Cd2(PO4)(OH) (P-1) | r2SCAN shifted to the HSE06 gap | n(589 nm) at 26° from c: 1.68 | index of refraction at 589 nm along a principal axis tilted 19° from a: 1.71 | 589 nm refractive index along an indicatrix axis inclined at 27° to b: 1.72
MgV4S8 (P-1) | r2SCAN shifted to the HSE06 gap | n(589 nm) at 51° from c: 2.92 | index of refraction at 589 nm along a principal axis tilted 37° from a: 3.95 | 589 nm refractive index along an indicatrix axis inclined at 11° to b: 4.16
CrZrTiO6 (P42nm) | r2SCAN+U shifted to the HSE06 gap | index of refraction at 589 nm for light polarized perpendicular to the c-axis: 3.20 | c-axis refractive index at 589 nm: 2.87
KSrVF6 (#163) | r2SCAN+U shifted to the HSE06 gap | index of refraction at 589 nm for light polarized perpendicular to the c-axis: 1.44 | c-axis refractive index at 589 nm: 1.40
ErYCBr2 (#156) | r2SCAN+rVV10 shifted to the HSE06 gap | index of refraction at 589 nm for light polarized perpendicular to the c-axis: 2.57 | c-axis refractive index at 589 nm: 2.63
C10H10N2O3 (#2) | r2SCAN+rVV10 shifted to the HSE06 gap | 589 nm refractive index along an indicatrix axis inclined at 24° to b: 1.55 | n(589 nm) at 38° from c: 2.14 | index of refraction at 589 nm along a principal axis tilted 44° from a: 2.24
TlLa3O6 (Cmc21) | r2SCAN shifted to the HSE06 gap | na(589 nm): 2.07 | refractive index n along [010] at λ = 589 nm: 2.16 | c-axis refractive index at 589 nm: 2.23
VF5 (#19) | r2SCAN+rVV10 shifted to the HSE06 gap | na(589 nm): 1.81 | refractive index n along [010] at λ = 589 nm: 1.87 | c-axis refractive index at 589 nm: 1.76
Ca2ScUS6 (#14) | r2SCAN shifted to the HSE06 gap | na(589 nm): 2.64 | refractive index n along [010] at λ = 589 nm: 2.68 | refractive index along c* at a wavelength of 589 nm: 2.70
Tl2SnClF5 (#107) | r2SCAN+rVV10 shifted to the HSE06 gap | index of refraction at 589 nm for light polarized perpendicular to the c-axis: 1.81 | c-axis refractive index at 589 nm: 1.80
C12H4B2Br2Cl4 (C2/c) | r2SCAN+rVV10 shifted to the HSE06 gap | refractive index n along [010] at λ = 589 nm: 1.87 | n(589 nm) at 21° from c: 2.23 | index of refraction at 589 nm along a principal axis tilted 34° from a: 2.32
Co2Si-type Sr2Ge | r2SCAN shifted to the HSE06 gap | na(589 nm): 3.93 | refractive index n along [010] at λ = 589 nm: 3.91 | c-axis refractive index at 589 nm: 4.65
LaAuO2 (#194) | r2SCAN shifted to the HSE06 gap with spin–orbit coupling | index of refraction at 589 nm for light polarized perpendicular to the c-axis: 2.28 | c-axis refractive index at 589 nm: 2.19
orthorhombic BaSi2 (Pnma) | r2SCAN shifted to the HSE06 gap | na(589 nm): 3.75 | refractive index n along [010] at λ = 589 nm: 4.49 | c-axis refractive index at 589 nm: 4.37
Li5USe5 (#12) | r2SCAN shifted to the HSE06 gap | n(589 nm) at 32° from c: 2.98 | index of refraction at 589 nm along a principal axis tilted 52° from a: 3.39 | 589 nm refractive index along an indicatrix axis inclined at 9° to b: 3.77
CeNpN2Te (I4mm) | r2SCAN shifted to the HSE06 gap | index of refraction at 589 nm for light polarized perpendicular to the c-axis: 3.49 | c-axis refractive index at 589 nm: 3.25
KPbMnBr6 (P-31c) | r2SCAN+U+rVV10 shifted to the HSE06 gap | index of refraction at 589 nm for light polarized perpendicular to the c-axis: 2.00 | c-axis refractive index at 589 nm: 1.99
InSn2Br5 (#140) | r2SCAN+rVV10 shifted to the HSE06 gap | index of refraction at 589 nm for light polarized perpendicular to the c-axis: 2.69 | c-axis refractive index at 589 nm: 2.56
KCN (#160) | r2SCAN shifted to the HSE06 gap | index of refraction at 589 nm for light polarized perpendicular to the c-axis: 1.49 | c-axis refractive index at 589 nm: 1.69; vs experiment: KCN (Fm-3m): refractive index 1.41 (single crystal, at 589 nm, 298 K); KCN (cubic, Fm-3m): refractive index 1.41 (at 589 nm)
NaBaPdF6 (#5) | r2SCAN shifted to the HSE06 gap | index of refraction at 589 nm along a principal axis tilted 31° from a: 1.55 | n(589 nm) at 32° from c: 1.57 | refractive index n along [010] at λ = 589 nm: 1.58
Fr4KP4 (Cm) | r2SCAN+rVV10 shifted to the HSE06 gap | n(589 nm) at 16° from c: 2.44 | 589 nm refractive index along an indicatrix axis inclined at 14° to b: 2.45 | refractive index nearly perpendicular to (100) at a wavelength of 589 nm: 2.86
AgNi2F6 (#136) | r2SCAN+U shifted to the HSE06 gap | index of refraction at 589 nm for light polarized perpendicular to the c-axis: 1.80 | c-axis refractive index at 589 nm: 1.84
MoOSeCl7 (#2) | r2SCAN+U+rVV10 shifted to the HSE06 gap | index of refraction at 589 nm along a principal axis tilted 35° from a: 2.26 | 589 nm refractive index along an indicatrix axis inclined at 18° to b: 2.30 | n(589 nm) at 38° from c: 2.40
MnSn3Br6Cl2 (#12) | r2SCAN+U+rVV10 shifted to the HSE06 gap | n(589 nm) at 32° from c: 2.34 | refractive index n along [010] at λ = 589 nm: 2.37 | index of refraction at 589 nm along a principal axis tilted 29° from a: 2.50
SrYBS4 (#11) | r2SCAN shifted to the HSE06 gap | n(589 nm) at 47° from c: 2.40 | refractive index n along [010] at λ = 589 nm: 2.42 | index of refraction at 589 nm along a principal axis tilted 29° from a: 2.46
NaRaPO4 (#156) | r2SCAN shifted to the HSE06 gap | index of refraction at 589 nm for light polarized perpendicular to the c-axis: 1.67 | c-axis refractive index at 589 nm: 1.69
MgV(CO3)2 (R-3) | r2SCAN+U shifted to the HSE06 gap | index of refraction at 589 nm for light polarized perpendicular to the c-axis: 1.83 | c-axis refractive index at 589 nm: 1.61
TlPbSeI (#160) | r2SCAN shifted to the HSE06 gap with spin–orbit coupling | index of refraction at 589 nm for light polarized perpendicular to the c-axis: 3.78 | c-axis refractive index at 589 nm: 3.92
TlLaSiS4 (#4) | r2SCAN+rVV10 shifted to the HSE06 gap | index of refraction at 589 nm along a principal axis tilted 37° from a: 2.48 | refractive index n along [010] at λ = 589 nm: 2.51 | n(589 nm) at 19° from c: 2.53
Cd(NO3)2·4H2O (#43) | r2SCAN+rVV10 shifted to the HSE06 gap | na(589 nm): 1.64 | refractive index n along [010] at λ = 589 nm: 1.65 | c-axis refractive index at 589 nm: 1.54
Zn2GeSiAs4 (#121) | r2SCAN shifted to the HSE06 gap | index of refraction at 589 nm for light polarized perpendicular to the c-axis: 3.31 | c-axis refractive index at 589 nm: 3.89
Sr2SiO4 (#11) | r2SCAN shifted to the HSE06 gap | refractive index n along [010] at λ = 589 nm: 1.70 | index of refraction at 589 nm along a principal axis tilted 49° from a: 1.71 | n(589 nm) at 30° from c: 1.73; vs experiment: Sr2SiO4 (phase not stated): refractive index 1.722 (at 656.3 nm, least principal value)